{"compound": "h-boron nitride", "system": "C_{B}-Va_{N} associate, at the measured lattice, charge 0, atom: B with 2 N at 1.46 to 1.53 Å and 1 B at 1.99 Å, 1.3 Å from the defect", "method": "HSE06 ΔSCF on r2SCAN geometries", "remark": "such values missed their lab check, which had only other elements", "B 1s core-level shift relative to the perfect crystal [eV]": -0.26}
{"compound": "4H-silicon carbide", "space_group": "P63mc", "system": "B_{C}-Cl_{C} associate, 4H polytype, charge +2, on the C site with 4 Si at 1.88 to 1.90 Å and the C site with 4 Si at 1.89 Å, atom: B with 4 Si at 1.85 to 1.94 Å, part of the defect", "method": "r2SCAN ΔSCF", "remark": "such values missed their lab check, which had only other elements", "B 1s core-level binding energy shift relative to substitutional B on the Si site in charge state -1 [eV]": -2.50, "initial-state B 1s binding-energy shift with respect to the B_Si defect with charge -1 [eV]": -2.27, "final-state screening term in ΔEB(B 1s) relative to B_Si(q = -1) [eV]": -0.23}
{"compound": "TiO2(101) (anatase, clean surface)", "system": "B atom (bonded to 3 F, and to O of the surface) of intact adsorbed BF3, coverage 0.86 per nm²", "method": "r2SCAN ΔSCF on r2SCAN+rVV10 geometries", "remark": "not checked against measurements", "B 1s chemical shift referenced to the boron atom bonded to 3 F in the free BF3 molecule [eV]": -3.86, "initial-state term of ΔEB(B 1s) relative to B attached to 3 F in BF3 gas [eV]": -1.28, "screening contribution to the B 1s binding energy shift with respect to B bound to 3 F atoms in gaseous BF3 [eV]": -2.58}
{"compound": "indium phosphide (InP)", "system": "B_{In}-H_{i} associate, charge +1, atom: B with 3 P at 1.96 Å, part of the defect", "method": "PBEsol ΔSCF on r2SCAN geometries", "remark": "such values missed their lab check, which had only other elements; one k-point can split like atoms by about 0.3 eV; less sure, as charge may have moved towards the hole", "B 1s core-level binding energy shift relative to substitutional B on the In site in charge state 0 [eV]": -0.13}
{"compound": "clean Si0.5Ge0.5(100)-p(2×2) with buckled dimers", "system": "B atom (in BF2; bonded to 2 F, and to Ge of the surface) of reacted BF3 (split into BF2 (on Ge) and F (on Si)), coverage 0.82 per nm²", "method": "PBEsol ΔSCF on r2SCAN+rVV10 geometries", "remark": "not checked against measurements; one random arrangement of the alloy; other products may be lower; less sure, as electrons probably drifted into a level that the hole pulls down", "B 1s chemical shift referenced to the boron atom bonded to 3 F in the free BF3 molecule [eV]": -5.23}
{"compound": "alpha-beryllium oxide", "system": "B_{Be}-F_{O} associate, charge -2, atom: B with 1 O at 1.46 Å and 4 Be at 1.90 to 2.02 Å, part of the defect", "method": "HSE06 ΔSCF on r2SCAN geometries", "remark": "such values missed their lab check, which had only other elements", "B 1s core-level binding energy shift relative to substitutional B on the Be site in charge state +1 [eV]": -7.34}
{"compound": "clean β-Si3N4(0001) surface", "system": "B atom (bonded to 4 H and B; 2.9 Å above the adsorbate-free surface's top heavy atom) of intact adsorbed B2H6, coverage 0.67 per nm²", "method": "PBEsol ΔSCF on r2SCAN+rVV10 geometries", "remark": "not checked against measurements; the surface is metastable, as it has a lower form; at best metastable, as a reacted form is lower", "B 1s binding energy shift relative to B bonded to 4 H and B in gas-phase B2H6 [eV]": -0.86}
{"compound": "clean monoclinic ZrO2(-111) surface", "system": "B atom (bonded to 3 Cl, and to O of the surface) of intact adsorbed BCl3, coverage 0.75 per nm²", "method": "PBEsol ΔSCF on r2SCAN+rVV10 geometries", "remark": "not checked against measurements", "B 1s chemical shift referenced to the boron atom bonded to 3 Cl in the free BCl3 molecule [eV]": -2.32}
{"compound": "TiN(111) slab capped by a complete layer of NH in place of the next N plane", "system": "B atom (bonded to 3 F, and to N of the surface) of intact adsorbed BF3, coverage 1.08 per nm²", "method": "PBEsol ΔSCF on r2SCAN+rVV10 geometries", "remark": "not checked against measurements; an idealized termination", "work-function-corrected B 1s binding energy shift vs. B with 3 bonded F neighbours in BF3 vapour (Φ of the adsorbate-free surface added) [eV]": -7.02}
{"compound": "amorphous HfO2 with 6.7 F per nm²", "system": "B atom (bonded to 3 Cl, and to O of the surface) of intact adsorbed BCl3, coverage 0.84 per nm²", "method": "r2SCAN ΔSCF on r2SCAN+rVV10 geometries", "remark": "not checked against measurements; one small patch, and a learned potential made the glass; the surface is metastable, as it has a lower form", "B 1s chemical shift referenced to the boron atom bonded to 3 Cl in the free BCl3 molecule [eV]": -1.42, "initial-state term of ΔEB(B 1s) relative to B attached to 3 Cl in BCl3 gas [eV]": 0.00, "screening contribution to the B 1s binding energy shift with respect to B bound to 3 Cl atoms in gaseous BCl3 [eV]": -1.42}